{"formula": "NH adsorbed on Mo/N-terminated β-Mo2N(001)", "xc": "RPBE//rev-vdW-DF2", "remark": "the same calculation in rev-vdW-DF2 missed its lab check", "formation energy referenced to gas-phase NH3 and H2 [eV]": -0.29}
{"formula": "MoBr/MoSi2(112) adsorption system (tetragonal phase, Si-terminated, 7.3 Si/nm² preadsorbed)", "case": "lateral cell area: 1.24 nm²", "xc": "RPBE//rev-vdW-DF2", "remark": "the same calculation in rev-vdW-DF2 missed its lab check on clean surfaces; the search may have missed a lower arrangement of the layer", "formation energy with Mo(s), HBr(g) and H2(g) as reference states [eV]": -1.20, "change in adsorption energy relative to the clean surface (positive = weaker binding) [eV]": 0.30}
{"formula": "CH3CH(CH3)O adsorbed on C49 TiSi2(021) with Si termination (a < c < b setting)", "xc": "r²SCAN+rVV10//rev-vdW-DF2", "remark": "the same calculation in rev-vdW-DF2 missed its lab check", "formation energy referenced to gas-phase CH4, H2O and H2 [eV]": 0.56}
{"formula": "surface-bound COOH on silicon-terminated NbSi2(10-12)", "xc": "r²SCAN+rVV10//rev-vdW-DF2", "remark": "the same calculation in rev-vdW-DF2 missed its lab check", "formation energy referenced to gas-phase H2O, CH4 and H2 [eV]": 1.41}
{"formula": "cyclic surface species [CH(Si)CHCHCHCH] on the Si termination of Mo3Si(110)", "xc": "r²SCAN+rVV10//rev-vdW-DF2", "remark": "the same calculation in rev-vdW-DF2 missed its lab check", "formation energy referenced to gas-phase SiH4, CH4 and H2 [eV]": 5.77}
{"formula": "F interstitial in amorphous In-Zn-O (In:Zn = 1:5)", "case": "site occupied as fluoride at defect charge -1, Zn cations 2.04, 2.16 and 2.33 Å from F, electron chemical potential at the CBM, ½F2 reference state", "xc": "HISS", "remark": "a learned potential made the glass; not checked against measurements; one site in one model", "formation energy of the defect in the -1 charge state [eV]": -3.57}
{"formula": "N_O in amorphous Ga-Zn oxide (Ga:Zn = 2:1)", "case": "O site originally coordinated by three Ga at 1.86, 1.92 and 2.02 Å, Fermi level at the CBM, relative to ½N2 and ½O2", "xc": "HSE06 (relaxed in HSE06)", "remark": "a learned potential made the glass; not checked against measurements, and a related check on crystals missed; one site in one model; includes a lasting rearrangement of the glass", "formation energy of the defect in the +1 charge state [eV]": 6.20}
{"formula": "N_O in amorphous In-Ga-Zn-O (In:Ga:Zn = 5:1:6)", "case": "O site, bond lengths before defect formation: 1.83 Å to Ga, 1.90 Å to Zn, 2.20 Å to In, εF at CBM, vs. ½N2 and ½O2", "xc": "HSE06 (relaxed in HSE06)", "remark": "a learned potential made the glass; not checked against measurements, and a related check on crystals missed; one site in one model", "formation energy of the defect in the +1 charge state [eV]": 4.40, "formation energy of the defect in the 0 charge state [eV]": 4.35, "formation energy of the defect in the -1 charge state [eV]": 4.34}
{"formula": "Pt(CO)2 on the Si-terminated PtSi(011) surface (axes b < a < c)", "xc": "rev-vdW-DF2", "remark": "this method missed its lab check", "reaction energy to form it from solid platinum and gaseous CH4, H2O and H2 [eV]": 2.99}
{"formula": "cyclo-CCCHCHCHCH adsorbed on Ir(211)", "xc": "r²SCAN+rVV10//rev-vdW-DF2", "remark": "the same calculation in rev-vdW-DF2 missed its lab check", "formation energy referenced to gas-phase CH4 and H2 [eV]": 5.93}
{"formula": "CHCHC adsorbed on Si-terminated TaSi2(10-12)", "xc": "rev-vdW-DF2", "remark": "this method missed its lab check; the surface itself rearranges", "formation energy referenced to gas-phase CH4 and H2 [eV]": 2.58}
{"formula": "F on O's site in amorphous In-Ga-Zn oxide (In:Ga:Zn = 1:4:1)", "case": "at an O site originally bonded to Ga at 1.83 Å, Ga at 1.87 Å, Ga at 1.97 Å, Fermi level at the conduction band minimum, against ½F2 and ½O2", "xc": "HSE06 (relaxed in HSE06)", "remark": "a learned potential made the glass; not checked against measurements; one site in one model", "formation energy of the defect in the +1 charge state [eV]": -0.02}
{"formula": "NHN/Pt(111)", "xc": "r²SCAN+rVV10//rev-vdW-DF2", "remark": "the same calculation in rev-vdW-DF2 missed its lab check", "formation energy referenced to gas-phase NH3 and H2 [eV]": 1.98}
{"formula": "N_O in amorphous In-Ga-Zn-O (In:Ga:Zn = 2:2:1)", "case": "O site, bond lengths before defect formation: 1.84 Å to Ga, 2.02 Å to Zn, 2.09 Å to In, εF at CBM, vs. ½N2 and ½O2", "xc": "HISS", "remark": "a learned potential made the glass; not checked against measurements, and a related check on crystals missed; one site in one model", "formation energy of the defect in the +1 charge state [eV]": 6.18, "formation energy of the defect in the -1 charge state [eV]": 4.09}
{"formula": "H interstitial in amorphous In-Ga-O (In:Ga = 2:1)", "case": "mean over sites, Fermi level at the conduction band minimum, against ½H2", "xc": "r2SCAN", "remark": "a learned potential made the glass; not checked against measurements; some of its traps are shallow in r2SCAN, and may ionise in a larger cell", "formation energy of the defect in the -1 charge state [eV]": 1.22}
{"formula": "Ta(NH2)Cl4_ad on N-term. ε-TaN(10-11)", "xc": "rev-vdW-DF2", "remark": "this method missed its lab check; a bond is so stretched that an adsorbate may be little more than its pieces; some starts fell apart, so it may be short-lived", "reaction energy to form it from solid tantalum and gaseous HCl, NH3 and H2 [eV]": -8.32}